Calculated properties

At the r2SCAN level, Y6BiO12 (R-3) (-4.5% biaxial strain in the (11-20) plane, other dimensions held) shows an average nearest-neighbor distance ⟨d_NN⟩ of 2.125 Å, a shortest O–neighbor distance in the first coordination shell of 2.035 Å and a d_max from O to its first coordination shell of 2.304 Å.

According to r2SCAN, ZnPtAl5 (P4/mmm) (on the lattice of MgPtAl5) has an average nearest-neighbor distance ⟨d_NN⟩ of 2.650 Å and a Zn-site bond length averaged over the 12 nearest neighbours of 2.898 Å.

At the r2SCAN level, Ba3In2Zn (P4/mmm) (on the lattice of Ba3Mg2Zn) shows an average nearest-neighbor distance ⟨d_NN⟩ of 3.691 Å and an In-site bond length averaged over the 14 nearest neighbours of 3.965 Å.

At the HSE06 level, CaIn2O4 (Cmcm) (+1.5% biaxial strain in the (100) plane, other dimensions held) shows an average nearest-neighbor distance ⟨d_NN⟩ of 2.188 Å, a shortest Ca–neighbor distance in the first coordination shell of 2.307 Å and a d_max from Ca to its first coordination shell of 2.517 Å.

According to HSE06+D3, CdI2-type VI2 (P-3m1) (+3% uniaxial strain along [1-100], other dimensions held) has an average nearest-neighbor distance ⟨d_NN⟩ of 2.862 Å, a shortest V–neighbor distance in the first coordination shell of 2.862 Å and a d_max from V to its first coordination shell of 2.888 Å.

According to HSE06, InFeB2O6 (R-3) (+2% uniaxial strain along [11-20], other dimensions held) (remark: not the ground state) has an average nearest-neighbor distance ⟨d_NN⟩ of 1.523 Å, a shortest B–neighbor distance in the first coordination shell of 1.377 Å and a d_max from B to its first coordination shell of 1.380 Å.

According to r2SCAN+D3(BJ), PtSeTe (C2/m) (+0.75% shear strain between [010] and [001]) has an average nearest-neighbor distance ⟨d_NN⟩ of 2.575 Å, a shortest Pt–neighbor distance in the first coordination shell of 2.522 Å and a d_max from Pt to its first coordination shell of 2.684 Å.

At the r2SCAN level, half-Heusler ZrIrSb (on the lattice of ZrIrBi) shows an average nearest-neighbor distance ⟨d_NN⟩ of 2.792 Å and a Sb-site bond length averaged over the 4 nearest neighbours of 2.792 Å.

At the r2SCAN level, BaPt2Zn2 (I4/mmm) (+3.38% shear strain between [100] and [001]) shows an average nearest-neighbor distance ⟨d_NN⟩ of 2.722 Å, a shortest Pt–neighbor distance in the first coordination shell of 2.568 Å and a d_max from Pt to its first coordination shell of 2.721 Å.

At the r2SCAN level, Tl2HSBr (P4mm) (on the lattice of Tl2HSI) shows an average nearest-neighbor distance ⟨d_NN⟩ of 2.481 Å and a Br-site bond length averaged over the 18 nearest neighbours of 4.001 Å.

At the r2SCAN level, ScPdNi4 (F-43m) (+3% uniaxial strain along [110], other dimensions held) shows an average nearest-neighbor distance ⟨d_NN⟩ of 2.508 Å, a shortest Pd–neighbor distance in the first coordination shell of 2.778 Å and a d_max from Pd to its first coordination shell of 2.964 Å.

According to PBEsol, SrScAu2Ga2 (P-3m1) (on the lattice of SrYAu2Ga2) has an average nearest-neighbor distance ⟨d_NN⟩ of 2.833 Å and a Sc-site bond length averaged over the 12 nearest neighbours of 2.985 Å.

At the r2SCAN level, Lu5ScWO12 (P1) (on the lattice of YLu5WO12) shows an average nearest-neighbor distance ⟨d_NN⟩ of 2.057 Å and a Sc-site bond length averaged over the 7 nearest neighbours of 2.289 Å.

According to r2SCAN, InGaAlN3 (P3m1) (-3% biaxial strain in the (11-20) plane, other dimensions held) has an average nearest-neighbor distance ⟨d_NN⟩ of 1.899 Å, a shortest In–neighbor distance in the first coordination shell of 2.049 Å and a d_max from In to its first coordination shell of 2.130 Å.

At the HSE06 level, Ag2NaLiZn2Se4 (C222) (on the lattice of K2NaLiZn2Se4) shows an average nearest-neighbor distance ⟨d_NN⟩ of 2.489 Å and an Ag-site bond length averaged over the 20 nearest neighbours of 4.037 Å.

At the r2SCAN level, ordered Hf0.5Zr0.5O2 (P-4m2) (+3% shear strain between [001] and [110]) shows an average nearest-neighbor distance ⟨d_NN⟩ of 2.060 Å, a shortest Zr–neighbor distance in the first coordination shell of 2.067 Å and a d_max from Zr to its first coordination shell of 2.071 Å.

According to r2SCAN, MgYAuGa (F-43m) (+2% uniaxial strain along [110], other dimensions held) has an average nearest-neighbor distance ⟨d_NN⟩ of 2.971 Å, a shortest Y–neighbor distance in the first coordination shell of 2.987 Å and a d_max from Y to its first coordination shell of 3.010 Å.

At the r2SCAN level, MgTi2Cr (P4/mmm) (on the lattice of MgTi2Mo) shows an average nearest-neighbor distance ⟨d_NN⟩ of 2.760 Å and a Cr-site bond length averaged over the 8 nearest neighbours of 2.661 Å.

According to r2SCAN+rVV10, CoFBr (P21/m) (on the lattice of CoFCl) has an average nearest-neighbor distance ⟨d_NN⟩ of 2.190 Å and a Br-site bond length averaged over the 3 nearest neighbours of 2.513 Å.

At the HSE06 level, SrCoS2O8 (C2/m) (on the lattice of BaCoS2O8) shows an average nearest-neighbor distance ⟨d_NN⟩ of 1.615 Å and a Sr-site bond length averaged over the 10 nearest neighbours of 2.875 Å.

According to r2SCAN, AlGaNP (P1) (+2.25% uniaxial strain along [100], other dimensions held) has an average nearest-neighbor distance ⟨d_NN⟩ of 2.056 Å, a shortest P–neighbor distance in the first coordination shell of 2.255 Å and a d_max from P to its first coordination shell of 2.367 Å.

According to r2SCAN, TiO2(B) (+0.75% shear strain between [001] and [010]) has an average nearest-neighbor distance ⟨d_NN⟩ of 1.850 Å, a shortest Ti–neighbor distance in the first coordination shell of 1.764 Å and a d_max from Ti to its first coordination shell of 2.132 Å.

According to r2SCAN+D3(BJ), SrCdAsI (R-3m) (on the lattice of SrZnAsI) has an average nearest-neighbor distance ⟨d_NN⟩ of 2.900 Å and a Cd-site bond length averaged over the 4 nearest neighbours of 2.697 Å.

At the r2SCAN level, CdGa2O4 (Fd-3m) (on the lattice of CdIn2O4) shows an average nearest-neighbor distance ⟨d_NN⟩ of 2.158 Å and a Ga-site bond length averaged over the 6 nearest neighbours of 2.133 Å.